First-principles data

Compound  Space group  System  Theory  Remark  Result
GaN(10-10) surface carrying 8.1 adsorbed fluorine atoms per nm², with no adsorbates beforehand  -  surface unit cell of 0.99 nm²  r2SCAN+rVV10  a rebuilt layer, which a real surface needn't reach; from a provisional projection  mean F-Ga ICOHP for added F bonded to 2 Ga -4.32 eV; mean ICOBI per F–Ga bond, added F with 2 Ga neighbours 0.39
BaTiO3  P4mm  tetragonal perovskite cell, [101] tension, otherwise stress-free  DFT-r2SCAN  in r2SCAN the structure is unstable, or nearly so, even before it's strained  shortest interatomic distance d(Ti–O) at the highest stress for pairs that were neighbours before straining 1.79 angstrom; max. Ti-O interatomic distance at max. stress (zero-strain neighbor list) 2.64 angstrom; shortest interatomic distance d(Ba–O) at the highest stress for pairs that were neighbours before straining 2.76 angstrom; max. Ba-O interatomic distance at max. stress (zero-strain neighbor list) 3.07 angstrom
Mg/Si co-substituted AlN in the layered hexagonal phase, kept flat, with cation-site fractions of 8.33% and 8.33%, respectively  -  on a wurtzite-phase (0001) template at -3% epitaxial strain, single quasirandom Al40Mg4Si4N48 supercell  DFT (LDA)  the same calculation in HSE06 missed its lab check  theoretical band-gap energy (counting any defect levels) 3.60 eV
bare SrO-terminated tetragonal SrTiO3(001)  -  etch step ClF3(g) → ClF2 (on 3 Sr) + F (on 2 Sr) (ClF3 breaking its Cl-F bond), surface unit cell of 1.21 nm²  r2SCAN+rVV10  -  ZPE correction to the reaction energy (separated reactants → product) -0.02 eV
SiMe3(OMe) adsorbed on bare monoclinic ZrO2(-111)  -  intact molecule, surface coverage 0.75 nm^-2  r2SCAN+rVV10  at best metastable, as a reacted form is lower in r2SCAN+rVV10  net Bader charge of the adsorbate 0.03 e; vacuum energy level shift on adsorption -0.86 eV
amorphous mixed oxide of indium, gallium and zinc in the atomic proportions 5:1:6  -  O atom (neighbours Ga at 1.97 Å (which has 5 O), Zn at 2.01 Å (4 O), In at 2.19 Å (4 O), In at 2.27 Å (4 O); 2.77 Å from the defect) at an O vacancy with one H 3.5 Å away (charge 0; as H on metal; the missing O was bonded to 3 In; the metals nearest to the vacant site are In at 2.0 Å, In at 2.3 Å, In at 2.5 Å, In at 2.8 Å and Zn at 3.4 Å)  LAK on r2SCAN geometries  not checked against measurements; a learned potential made the glass; it may ionize in a larger cell; this form is never the stable one in HSE06  ¹⁷O isotropic hyperfine coupling constant -60.1 MHz; ¹⁷O hyperfine principal value (smallest in magnitude) -48.8 MHz; intermediate-magnitude principal component of the oxygen-17 hyperfine interaction -49.3 MHz; principal ¹⁷O HFCC (largest in magnitude) -82.3 MHz
an uncharged 180° domain wall in a CuInP2S6-type monolayer of CuAlP2S6  -  started between two rows of mobile ions, two walls per 4 cells  r2SCAN+rVV10  not checked against measurements; the wall may be at a saddle, and functionals differ widely  DW energy EDW (negative if the striped state is preferred) -16.69 meV/Å; DW width, steepest-gradient estimate between rows 5.0 angstrom; maximum polar displacement between domain walls normalized to the single-domain value 1.03
bare amorphous InGaZnO4 substrate  -  Cl atom (bonded to Ta; Cl-Ta 2.26 Å; one of 2 alike) of intact adsorbed TaCl5, 0.86 nm⁻² coverage  r2SCAN ΔSCF on r2SCAN+rVV10 geometries  not checked against measurements; one small patch, and a learned potential made the glass; partly dissociated, with a bond stretched by over 18%; a bond of the surface opens  core-level Cl 2p3/2 binding-energy shift relative to Cl bonded to Ta in gaseous TaCl5, a mean over 5 such atoms -0.65 eV; initial-state contribution to the Cl 2p3/2 XPS shift relative to Cl bonded to Ta in the isolated TaCl5 molecule, averaged over 5 such atoms 0.18 eV; CLS_FS of Cl 2p3/2 with respect to Cl bonded to Ta in gaseous TaCl5, a mean over 5 such atoms -0.83 eV
a-SiO2 slab with a surface OH concentration of 4.1 per nm²  -  reaction O-H* + O-Nb(OEt)4* → (O)2Nb(OEt)3* + EtOH (later ligand exchange; following O-H* + Nb(OEt)5 → O-Nb(OEt)4* + EtOH; the grafted Nb is bonded to one O and one OH of the surface), 1.45 nm² surface cell  r2SCAN+rVV10  one patch of a glass that a learned potential made  highest occupied level of the slab relative to the vacuum level before the reaction -6.60 eV; E_LUMO of the slab vs. vacuum (before the step) -2.28 eV; change in outward electric dipole moment per cell on forming the activated complex from the unreacted surface 0.28 e Å
Σ27 (115)[1-10] symmetric tilt grain boundary in bcc Ta  -  -  DFT-r2SCAN  not checked against measurements  Griffith work of fracture of the perfect crystal on the boundary planes 5.79 J m⁻²
CuCl2(001) slab  -  reaction Cu* + 2 Cl* + 2 CNCH3(g) → Cu vacancy + CuCl2(CNCH3)2(g) at a top Cu atom (originally bonded to 4 Cl), surface unit cell of 1.67 nm²  RPBE//r2SCAN+rVV10  not checked against measurements; a lower magnetic state may exist; its electronic state is in doubt  ΔE_rxn per atom removed (overall reaction) -0.21 eV
hydroxylated h-La2O3(0001) with 10.0 OH nm⁻²  -  O atom (bonded to H and C, and to La of the surface; donating an H bond to O) of intact adsorbed MeOH, 0.83 nm⁻² coverage  r2SCAN ΔSCF on r2SCAN+rVV10 geometries  its lab check passed, but had no case like this; one of several forms of this termination; the surface is metastable, as it has a lower form; the substrate's O line converged slowly; a bond of the surface opens; a little less sure, as it converged slowly  O 1s binding energy shift relative to the substrate peak 4.30 eV; screening component of the substrate-referenced oxygen 1s binding-energy shift 1.91 eV
MgO  Fm-3m  lithium-fluorine pair (Li_{Mg}–F_{O}), charge 0, atom: F with 5 Mg at 2.12 to 2.19 Å and 1 Li at 2.34 Å, part of the defect  DFT-r2SCAN  -  ground-state Bader charge of F -0.93 e
F diffusion in bulk Rh  -  -  rev-vdW-DF2  the same calculation in r2SCAN missed its lab check  E(substitutional F) − E(most stable F state there) 0.00 eV; relative stability of the F_Rh–V_Rh pair (energy above the most stable F state there) 0.90 eV; ΔE(F_i) relative to the most stable F state there 1.54 eV
TaSi2  P6222  dissolved Re, rich limits set by the pure elements or spontaneous vacancies, ignoring other compounds  PBEsol on r2SCAN geometries  the same calculation in r2SCAN missed its lab check; this route is in doubt  Ta-rich equilibrium activation enthalpy of diffusion via V_Ta, with its most stable site as the zero of energy 8.78 eV; Si-rich equilibrium activation enthalpy of diffusion via V_Ta, with its most stable site as the zero of energy 7.04 eV
indium gallium oxide (amorphous, 3 In per 1 Ga)  -  O atom (neighbours In at 2.22 Å (which has 5 O), In at 2.22 Å (5 O), In at 2.23 Å (5 O), In at 2.25 Å (6 O); 2.55 Å from the defect) at an O vacancy holding one H (charge +1; as H on metal; the missing O was bonded to 4 In; nearest metals In at 2.0 Å, In at 2.2 Å, In at 2.4 Å, In at 2.6 Å and In at 3.3 Å)  HSE06 on r2SCAN geometries  such values missed their lab check; a learned potential made the glass  ¹⁷O quadrupole coupling constant (C_Q) -2.15 MHz; asymmetry parameter η of the electric field gradient tensor 0.64
gaseous Si(OMe)3  -  name: trimethoxosilicon  binary-encounter-Bethe (BEB) theory on G0W0 levels//ωB97X-D3(BJ)  not checked against measurements  electron energy E_max at peak ionization cross section 80 eV
Sn(NMe2)4 adsorbed on Ge(100)-(2×1), with one H on each dimer atom  -  coverage 0.78 per nm², reacted: SnC8H25N4 (with H from the surface, on Ge)  HSE06-D3//r2SCAN+rVV10  not checked against measurements; other products may be lower  reactive adsorption energy from the gas (negative if exothermic) -1.74 eV
cubic BAs  -  niobium atom occupying a boron lattice site (Nb_{B})  r2SCAN with HSE06 band edges  less sure for a partly filled d or f shell; a charge may not be stable  (+/2+) thermodynamic transition level above the valence band edge 0.06 eV; (+/2+) thermodynamic transition level below the conduction band edge 1.76 eV; (2-/-) thermodynamic transition level above the valence band edge 1.79 eV; (2-/-) thermodynamic transition level below the conduction band edge 0.04 eV
intermediate of the gas-phase protolysis TaI5 + HN(CH3)2 → Ta(N(CH3)2)I4 + HI  -  2S + 1 = 1, sole reacting bonds: old H-N, new Ta-N  r2SCAN-D4//ωB97X-D3(BJ)  not checked against measurements  ΔH(298 K) relative to separated reactants 0.1 kJ/mol
CuBr(110) slab  -  reaction Cu(acac)* → Cu vacancy + Cu(acac)(g) at a top Cu atom (originally bonded to 3 Br), surface unit cell of 1.78 nm²  r2SCAN+rVV10  not checked against measurements; the whole slab distorted, so it may not be the real surface  etch product desorption energy 2.32 eV
α-quartz GeO2  -  hydrogen-fluorine pair (H_{i}–F_{O}), charge +1, spin 1/2, about C1 symmetry, nucleus: O with 1 H at 0.99 Å and 2 Ge at 1.83 to 1.94 Å, 1.94 Å from the atom with the most spin  r2SCAN on HSE06 geometries  this charge is never the stable one; in a test radical the isotropic part was over 25% off the all-electron value  Fermi contact hyperfine coupling a_iso of ¹⁷O -165 MHz; anisotropic part b of the ¹⁷O hyperfine interaction (A∥ = a_iso + 2b) -12.4 MHz
a-Al2O3/a-InGaZnO4 stack  -  O atom (bonded to 3 Ga at 1.88 to 1.98 Å; 2.3 Å from the defect's centre; 4.1 Å into the amorphous InGaZnO4 from the interface) at N on O's site with added H (charge +5; spin moment 1 μB; 3.7 Å into the amorphous InGaZnO4 from the interface) in a stack  PBEsol ΔSCF on HSE06 geometries  atoms' shifts narrowly missed their lab check; one small model of the interface; includes a wider rearrangement of the stack; an unsure alignment; atoms move off their sites  initial-state O 1s binding energy shift relative to the same atom in the defect-free structure 1.09 eV; final-state (screening) contribution to the O 1s binding energy shift relative to the same atom in the defect-free structure 0.02 eV
indium zinc oxide (amorphous, 1 In per 2 Zn)  -  Zn atom (bonded to 4 O at 1.91 to 1.97 Å), melt-quench model no. 4, without defects  HSE06 on r2SCAN geometries  such values missed their lab check; a learned potential made the glass  ⁶⁷Zn quadrupole coupling C_Q (eQV_zz/h) 20.6 MHz
adsorbate-free α-Al2O3(0001)  -  band of the rock of CH3 bonded to N (the 4th highest in wavenumber of 4 such; 5 modes per cell) at the reacting site after the step SiMe2(NMe2)2 → SiMe2(NMe2)* + NMe2*, 1.4 nm² supercell  DFT-PBEsol  such values missed their lab check in r2SCAN+rVV10; other bonds also changed, which the equation doesn't show; the product may have lower forms  harmonic band position averaged over modes with intensities as weights 1087 cm⁻¹
fcc Cu Σ5(310)[001] STGB (Sc on a host site at the boundary)  -  boundary area 0.20 nm² per scandium atom, laterally clamped tension normal to the boundary at 0 K, bicrystal with 40 sites, least width 3.6 Å, boundary spacing 12 Å, clean bicrystal length as gauge length, tension counted positive  DFT-PBEsol  -  normal stress at 0% strain -3.5 GPa; normal stress at 3% strain 2.2 GPa; normal stress at 6% strain 7.0 GPa; normal stress at 9% strain 11.1 GPa; normal stress at 12% strain 14.5 GPa; normal stress at 15% strain 16.9 GPa
wurtzite AlN  P63mc  Cl on N's site, net spin 0 μB at charge +2 and 1 μB at charge +1  DD-r2SCAN  from an extrapolated curve; such values missed their lab check  Franck–Condon relaxation energy in charge state +1 after a vertical transition from charge state +2 1.35 eV; Huang–Rhys factor S for relaxation in charge state +1 from the geometry of charge state +2 22
β-Ga2O3  -  fluorine-beryllium pair (F_{O}–Be_{Ga}), lowest formation energy configuration for each q  DFT-HSE06  not checked against measurements  ΔE^f (q = 0, hydrostatic, ΔV/V0 = -1.5%) -104 meV; ΔE^f (q = 0, hydrostatic, ΔV/V0 = +1.5%) 95 meV; strain-induced shift in formation energy under -2% in-plane biaxial strain on (001), charge state q = 0 -354 meV; strain-induced shift in formation energy under +2% in-plane biaxial strain on (001), charge state q = 0 327 meV; formation energy change ΔE_form of the defect in charge state 0 (uniaxial stress ∥ [100], -1% strain) -39 meV; formation energy change ΔE_form of the defect in charge state 0 (uniaxial stress ∥ [100], +1% strain) 38 meV
am-HfO2 with a surface F concentration of 6.7 at./nm²  -  O atom (bonded to C, and to Hf of the surface) of intact adsorbed CO2, 0.84 nm⁻² coverage  r2SCAN on r2SCAN+rVV10 geometries  one small patch, and a learned potential made the glass; the surface is metastable, as it has a lower form; a bond of the surface opens  Bader charge on O in the ground state -1.17 e; Bader charge of O with the core hole (hole charge included) -0.64 e; adsorbate's uptake of Bader electrons in response to core ionisation (overstates the charge transfer) 0.13
diamond cubic Si  Fd-3m  interstitial Cu, charge 0, spin 1/2, about Td symmetry, nucleus: Si with 4 Si at 2.36 to 2.39 Å and 1 Cu at 2.71 Å, 2.71 Å from the atom with the most spin, mean of 6 alike  PBEsol on HSE06 geometries  probably depends on the cell's size  integrated spin magnetization in the atom's Voronoi volume 0.011 electrons
bulk Si (Fd-3m) containing Be_Si defects at a site fraction of 1.56% (7.7×10²⁰ cm⁻³)  -  periodic neutral impurities, r2SCAN lattice of the undoped host, spin-orbit coupling neglected  LAK on r2SCAN geometries  not checked against measurements  number of free holes contributed by each dopant atom 2
RhAl  Pm-3m  vacancy-mediated migration of copper, substitutional on the Rh site, paired with V_Rh  optB86b-vdW on r2SCAN geometries  the same calculation in r2SCAN missed its lab check; an upper bound  Ea for diffusion at constant cv 3.22 eV